- Ga₈Si (gallium silicide) (Pmma): r²SCAN ΔHf 0.1 eV/atom